Simulation summary

formula & system & method & average bond length for the stretching mode [Å] \\
\hline
OH-terminated α-cristobalite SiO2(101) with 4.9 single Si-OH groups per nm² & band of the symmetric Si-C stretch of CH3 bonded to Si (mixed with the symmetric Si-O stretch of O bonded to two Si; one mode per cell) at the reacting site before the step O-SiMe3* + GaMe3 → O-GaMe2* + SiMe4 (earlier: SiMe3(NMe2) binds at O-H and loses NMe2 as HNMe2), A_cell = 1.6 nm² & rev-vdW-DF2 & 1.871 \\